Formula; Symmetry; Case; Method; Remark; Result
AgSbSe; Pnma, #62; (100) face; r²SCAN; on (100), next to Ag and Se, at a higher saddle than the lowest, with the bond at 1.83 Å; energy of the H2 dissociation transition state with the r2SCAN functional 1.58 eV
Sc2Mo; P4/nmm; -; r²SCAN; -; bulk modulus B_0 81 GPa